## CsKCd2Sb2 (No. 164)
PET-MAD-S 1.6 (machine-learned potential) results
bulk modulus: 23 GPa

## MnGeO3 (C2/c), Ga substituting for Ge, 1 in 8
PBEsol+DMFT results
remark: not the ground state
largest lasting moment of a d shell in the paramagnet: 4.860 μB
largest instantaneous moment of a d shell: 4.874 μB

## Ca6Pt5Ag (No. 65), (010)-oriented surface, 22.0 Å thick film
HISS results
work function: 2.88 eV

## Ga4Al2PSb5 (No. 156), Mg_Ga (site 4 of 4), substitution level 1/12
PBEsol results
substitution energy: 0.20 eV